At the r2SCAN level, PtEuSbO6 (P-31c) shows an electron effective mass of 8.60 m₀.
At the r2SCAN level, AlGaZr4C2 (P-6m2) shows a worst-axis resistivity scaling figure of merit ρ_0 × λ of 79.1 ×10⁻¹⁶ Ω m².